DFT results

## GaIn₃Zn₂Te₈ [C2, monoclinic]
PET-MAD-S 1.6 (machine-learned potential) results
volume: 33 Å³ per atom

## Ga2AlN3 [P63mc], neutral Al vacancy, 48-atom cell
r²SCAN results
net spin moment of the cell: 3 μB
largest spin moment on one atom: 0.598 μB

## layered hexagonal AlN [P63/mmc], (10-10) surface, 8.6 Å film
HSE06@PBE results
calculated band gap: 2.9 eV
experiment: bulk AlN (adamantine, P63mc): band gap 6.2 eV (300 K)

## AlInSb₂ [P3m1, trigonal], (112̄0) slab, 6.8 Å thick film
LDA results
remark: doubtful: it includes the strain energy of another functional's geometry
surface energy: 0.6 J/m²

## NbTaCN [Cm, monoclinic], (010) slab, 7.5 Å thick film
GGA-PBE results
work function: 4.2 eV

## BiLiCl₂Br₂ [Cmmm, orthorhombic], 2D sheet, 3L
PBE+D3(BJ) results
mean distance to the nearest neighbour: 2.675 Å
height between the outermost atoms: 14.10 Å
mean spacing of the layers: 4.979 Å

## Sn, (110) slab, ca. 10 Å thick, outermost tin exchanged for germanium
GGA-PBEsol results
remark: doubtful
density of states within about 0.2 eV of the Fermi level: 0.654 states/eV per atom

## hcp Pb, (101̄0) slab, 9.0 Å thick film
LDA results
surface energy: 0.5 J/m²
experiment: Pb (fcc, Fm-3m): mean surface energy 0.61 J/m² (best value, extrapolated to 0 K)

## zinc-blende HgSe [F-43m], (110) surface, 11.1 Å film
RPBE results
remark: doubtful: it includes the strain energy of another functional's geometry
surface energy: 0.1 J/m²

## SnTi₂ [P6₃/mmc, hexagonal], (112̄0) slab, 4.7 Å thick film
GGA-PBEsol results
calculated band gap: 0.0 eV

## InY₃N₄ [I4/mmm, tetragonal], In-site Sn, site fraction 1/4
PET-OMat-S (machine-learned potential) results
substitution energy: 0.4 eV

## NbTiCN [R3m, rhombohedral], (112̄0) slab, 9.3 Å thick film
GGA-PBE results
mean distance to the nearest neighbour: 2.088 Å
distance between the film's outermost nuclei: 7.770 Å
shortest distance between two atoms: 1.983 Å

## ReMoS₄ [C2/m, monoclinic]
PBE+D3(BJ) results
energy of formation: -0.7 eV per atom

## α-WB [I41/amd], (110) surface, 5.6 Å film
r²SCAN results
density of states within about 0.4 eV of the Fermi level: 0.419 states/eV per atom

## TiSi, (100) slab, ca. 10 Å thick
GGA-PBEsol results
density of states within about 0.2 eV of the Fermi level: 0.561 states/eV per atom

## SnGeC₂ [P3m1, trigonal]
GGA-PBE results
calculated widest gap near the Fermi level: 1.322 eV
calculated gap between filled and empty levels: 1.322 eV

## SnGeN₂ [Ima2, orthorhombic], (010) slab, 7.8 Å thick film
MACE-MPA-0 (machine-learned potential) results
surface energy: 0.7 J/m²

## rocksalt BiY [Fm3̄m, cubic], (001) slab, 18.7 Å thick film
GGA-PBE results
remark: doubtful: it includes the strain energy of another functional's geometry
surface energy: 0.4 J/m²

## NaSnN [P63mc], (11-20) surface, 6.6 Å film
GGA-PBEsol results
calculated smallest direct gap: 0.784 eV

## Ga₂In₃P₃As₂ [Cm, monoclinic]
PET-MAD-S 1.6 (machine-learned potential) results
shear modulus (Hill average): 34.90 GPa
Young's modulus (Hill average): 88.65 GPa
Poisson's ratio (Hill average): 0.270
Vickers hardness (empirical estimate): 5.270 GPa
longitudinal speed of sound in a polycrystal: 4.739 km/s
transverse speed of sound in a polycrystal: 2.661 km/s

## Nb₃TaN₄ [P6̄m2, hexagonal]
GGA-PBEsol results
density of states within about 0.4 eV of the Fermi level: 0.110 states/eV per atom

## InAl₃CdMgS₈ [R3m, rhombohedral]
PET-OMAD-S (machine-learned potential) results
shear modulus (Hill average): 30.90 GPa
Young's modulus (Hill average): 82.04 GPa
highest zone-centre vibration of the computed cell: 400.2 cm⁻¹
energy of mixing from MgCdIn4S8 and MgCdAl4S8 in the F-43m structure: 9.472 meV/atom
Poisson's ratio (Hill average): 0.328
longitudinal speed of sound in a polycrystal: 5.844 km/s

## GaIn₅As₆ [Pm, monoclinic], As-site Se (site 4 of 6), 16.7% Se doping
GGA-PBE results
lattice constant a: 7.575 Å
lattice constant b: 4.384 Å
lattice constant c: 10.67 Å
mean distance from the doped site to its 4 nearest neighbours: 2.776 Å
change in volume per atom: 3.051 %

## SnGeSi [C2/m, monoclinic]
MACE-MPA-0+D3(BJ) (machine-learned potential) results
volume: 25 Å³ per atom